Simulation summary

According to r2SCAN, an O atom (bonded to 1 In, 1 Ga and 1 Zn; 2.79 Å from the defect) at an O vacancy holding two H (charge +2; as one H on metal and a hydroxyl; the missing O was bonded to 2 In and 2 Zn; nearest metals Zn at 1.7 Å, Zn at 1.9 Å, In at 2.9 Å, In at 3.4 Å and Ga at 3.5 Å) in amorphous InGaZnO4 (cooled at 270 K/ps) (remark: not checked against measurements; a learned potential made the glass; includes a lasting rearrangement of the glass; without the cell's charged background, about 0.2 eV higher per unit of positive charge; with the core hole its sign may differ) has an initial-state O 1s binding-energy shift (relative to its element's mean in the defect-free film) of -0.29 eV and an initial-state O 1s binding-energy shift (relative to the same atom without the defect) of -0.12 eV.